DFT results

Formula  Symmetry  Case  Method  Remark  Result
nickel monoaluminide  Pm-3m  vacancy-mediated migration of Bi, starting from Bi on Ni's site and a vacancy of Ni, whose lowest pair has Bi moved to Al's site  RPBE on r2SCAN geometries  not checked against measurements; an upper bound; activation energies built on it missed their lab check  migration barrier in all three dimensions 2.25 eV; highest saddle-point energy for solute jumps, relative to the most stable solute–vacancy pair 0.99 eV
tungsten disilicide  I4/mmm  vacancy-mediated migration of Bi, on Si's site, paired with a vacancy of Si  optB86b-vdW on r2SCAN geometries  not checked against measurements; activation energies built on it missed their lab check  barrier to migration parallel to the (001) plane 1.07 eV; upper limit on the migration energy for diffusion in all three dimensions 1.86 eV; highest saddle-point energy for solute jumps, relative to the most stable solute–vacancy pair 0.50 eV
gold  Fm-3m  Au-vacancy-assisted migration of Au-site Ga, path: the lowest for long-range travel  PBEsol  -  E_mig 0.47 eV
C-type scandium oxide  -  migration of the Pd interstitial, path: the lowest for long-range travel, charge 0  HSE06  not checked against measurements  E_mig 0.80 eV
hafnium carbide  Fm-3m  vacancy-mediated migration of Pt, on Hf's site, paired with a vacancy of Hf  PBEsol on r2SCAN geometries  not checked against measurements; an upper bound; activation energies built on it missed their lab check  migration barrier in all three dimensions 6.17 eV; highest saddle-point energy for solute jumps, relative to the most stable solute–vacancy pair 4.89 eV
diffusion of the pair of substitutional Cl and a vacancy on Ru sites along the Σ5 (210)[001] symmetric tilt grain boundary in CsCl-type RuAl  -  -  RPBE  not checked against measurements; may depend on the cell's width  migration energy barrier in the [001] direction 1.73 eV; migration barrier along the easiest direction, referenced to bulk -0.42 eV; migration barrier in the easiest direction minus the bulk's, plus the segregation energy -1.99 eV
niobium carbide  Fm-3m  vacancy-mediated migration of Re, on Nb's site, paired with a vacancy of Nb  r2SCAN  not checked against measurements; activation energies built on it missed their lab check  migration barrier in all three dimensions 4.32 eV; highest saddle-point energy for solute jumps, relative to the most stable solute–vacancy pair 3.64 eV
titanium  P6₃/mmc  migration of the Zn interstitial  optB86b-vdW on r2SCAN geometries  not checked against measurements; activation energies built on it missed their lab check  migration barrier in all three dimensions 0.47 eV; activation energy for migration as a true interstitial, with no stop on a host atom's site 0.10 eV
diffusion of the pair of substitutional Cl and a vacancy on Si sites along the (101) twin boundary in MnP-type NiSi  -  -  PBEsol  not checked against measurements  migration energy barrier in the [010] direction 2.06 eV; migration energy barrier in the [-101] direction 1.95 eV; migration barrier along the easiest direction, referenced to bulk 0.48 eV; migration barrier in the easiest direction minus the bulk's, plus the segregation energy -0.25 eV
divanadium nitride  P-31m  vacancy-mediated migration of Ge, on V's site, paired with a vacancy of V  PBEsol on r2SCAN geometries  not checked against measurements; activation energies built on it missed their lab check  barrier to migration parallel to the (001) plane 3.34 eV; upper limit on the migration energy for diffusion in all three dimensions 3.35 eV; highest saddle-point energy for solute jumps, relative to the most stable solute–vacancy pair 3.34 eV
dimolybdenum carbide  Pbcn  vacancy-mediated migration of Ta, on Mo's site, paired with a vacancy of Mo, axes a < c < b  PBEsol on r2SCAN geometries  not checked against measurements; activation energies built on it missed their lab check  diffusion barrier along [100] 2.76 eV; upper limit on the migration energy for diffusion in all three dimensions 2.88 eV; highest saddle-point energy for solute jumps, relative to the most stable solute–vacancy pair 2.48 eV
tantalum carbide  Fm-3m  vacancy-mediated migration of Rh, on Ta's site, paired with a vacancy of Ta  RPBE on r2SCAN geometries  not checked against measurements; activation energies built on it missed their lab check  migration barrier in all three dimensions 4.43 eV; highest saddle-point energy for solute jumps, relative to the most stable solute–vacancy pair 2.04 eV
iridium oxide  P4₂/mnm  vacancy-mediated migration of Os, on Ir's site, paired with a vacancy of Ir  optB86b-vdW on r2SCAN geometries  not checked against measurements; activation energies built on it missed their lab check  migration barrier in all three dimensions 4.93 eV; highest saddle-point energy for solute jumps, relative to the most stable solute–vacancy pair 4.93 eV
diffusion of the pair of substitutional Ta and a vacancy on Si sites along the (114)[1-10] symmetric tilt grain boundary in C11b MoSi2  -  -  RPBE  not checked against measurements; may depend on the cell's width  migration energy barrier in the [1-10] direction 2.70 eV; migration barrier along the easiest direction, referenced to bulk 1.54 eV
TiSi2  Cmcm  Mn migration by the interstitial mechanism, axes a < c < b  RPBE on r2SCAN geometries  not checked against measurements  barrier to migration parallel to the (010) plane 3.56 eV; upper limit on the migration energy for diffusion in all three dimensions 3.96 eV; dissolution energy of Mn at the rate-limiting saddle point (reference: bulk manganese) 4.15 eV
niobium nitride (Nb₄N₃)  I4/mmm  vacancy-mediated migration of Mo, on Nb's site, paired with a vacancy of Nb  PBEsol on r2SCAN geometries  not checked against measurements; activation energies built on it missed their lab check  barrier to migration parallel to the (001) plane 3.53 eV; upper limit on the migration energy for diffusion in all three dimensions 4.64 eV; highest saddle-point energy for solute jumps, relative to the most stable solute–vacancy pair 3.26 eV
diffusion of the pair of substitutional Si and a vacancy on Al sites along the Σ3 (112)[1-10] symmetric tilt grain boundary in L12 Al3Sc  -  -  RPBE  not checked against measurements  migration energy barrier in the [1-10] direction 1.22 eV; migration energy barrier in the [11-1] direction 1.40 eV; migration barrier along the easiest direction, referenced to bulk 0.23 eV; migration barrier in the easiest direction minus the bulk's, plus the segregation energy -0.54 eV
tungsten mononitride  Pm-3m  migration of the Ca interstitial  r2SCAN  not checked against measurements  migration barrier in all three dimensions 6.62 eV; dissolution energy of Ca at the rate-limiting saddle point (reference: bulk calcium) 7.52 eV
trimolybdenum silicide  Pm-3n  migration of the Rh interstitial  PBEsol on r2SCAN geometries  not checked against measurements  migration barrier in all three dimensions 0.95 eV; dissolution energy of Rh at the rate-limiting saddle point (reference: bulk rhodium) 6.93 eV
vanadium nitride  P-6m2  vacancy-mediated migration of Y, on V's site, paired with a vacancy of V  RPBE on r2SCAN geometries  not checked against measurements; a structure wasn't relaxed in its final electronic state; activation energies built on it missed their lab check  barrier to migration parallel to the (001) plane 2.80 eV; upper limit on the migration energy for diffusion in all three dimensions 2.99 eV; highest saddle-point energy for solute jumps, relative to the most stable solute–vacancy pair 1.14 eV
pentatitanium trisilicide  P6₃/mcm  migration of the Rh interstitial  RPBE on r2SCAN geometries  not checked against measurements; a structure wasn't relaxed in its final electronic state  diffusion barrier along [001] 0.54 eV; migration barrier in all three dimensions 2.44 eV; dissolution energy of Rh at the rate-limiting saddle point (reference: bulk rhodium) 0.87 eV
diffusion of the pair of substitutional S and a vacancy on Rh sites along the Σ5 (310)[001] symmetric tilt grain boundary in CsCl-type RhAl  -  -  RPBE  not checked against measurements; a path might leave an antisite behind  migration energy barrier in the [1-30] direction 4.39 eV; migration barrier along the easiest direction, referenced to bulk -1.27 eV; migration barrier in the easiest direction minus the bulk's, plus the segregation energy -3.42 eV
niobium disilicide  P6₂22  migration of the Ag interstitial  PBEsol on r2SCAN geometries  not checked against measurements  migration barrier in all three dimensions 0.76 eV; dissolution energy of Ag at the rate-limiting saddle point (reference: bulk silver) 5.60 eV
dinickel silicide  Pnma  migration of the Ni vacancy, self-diffusion, axes b < a < c  optB86b-vdW on r2SCAN geometries  not checked against measurements; activation energies built on it missed their lab check  barrier to migration parallel to the (100) plane 1.06 eV; upper limit on the migration energy for diffusion in all three dimensions 1.32 eV